DFT (PBEsol) run on LiMgN (space group P42/mmc), (101) surface, 11.5 Å film finished: surface energy = 0.78 J/m2
r2SCAN meta-GGA run on stishovite (silica), (001) face, film 8.1 angstroms in thickness (remark: doubtful: it includes the strain energy of another functional's geometry) finished: surface energy = 2.80 J/m2; vs lab value: SiO2 (phase not stated): mean surface energy = 0.287 J/m² (surface free energy in vacuo)
WC run on HfNi2Si2(100) (space group I4/mmm), film 5.6 angstroms in thickness (remark: doubtful: it includes the strain energy of another functional's geometry) finished: surface energy = 2.60 J/m2
DFT (PBEsol) run on L12 Fe3Pd(111) (space group Pm-3m), film 8.5 angstroms in thickness finished: surface energy = 2.17 J/m2
PET-OMat-S (machine-learned potential) run on PdTe2 (space group Pa-3), (001) surface, 10.0 Å film finished: surface energy = 0.22 J/m2
r²SCAN+D3(BJ)-ATM run on alpha-magnesium hydride(100) (space group P42/mnm), film 15.6 angstroms in thickness finished: surface energy = 0.75 J/m2
SevenNet-0 (machine-learned potential) run on GaBSb2(11-20) (space group R3m), film 6.0 angstroms in thickness finished: surface energy = 0.28 J/m2
MACE-MPA-0 (machine-learned potential) run on anti-ThCr2Si2-type Ce2BiO2(101) (space group I4/mmm), film 7.7 angstroms in thickness finished: surface energy = 0.73 J/m2
r2SCAN meta-GGA run on RuCoGeSi(100) (space group P21), film 4.6 angstroms in thickness (remark: doubtful: it includes the strain energy of another functional's geometry) finished: surface energy = 1.74 J/m2
r2SCAN meta-GGA run on Ta2NbP3 (space group P-62m), (10-10) surface, 14.8 Å film finished: surface energy = 2.65 J/m2
r2SCAN meta-GGA run on KNi2Se2(101) (space group I4/mmm), film 3.7 angstroms in thickness finished: surface energy = 0.35 J/m2
DFT (PBE) run on cubic gallium phosphide(110), film 3.9 angstroms in thickness finished: surface energy = 0.57 J/m2; vs lab value: surface energy = 1.9 J/m² (zinc-blende, (110) face)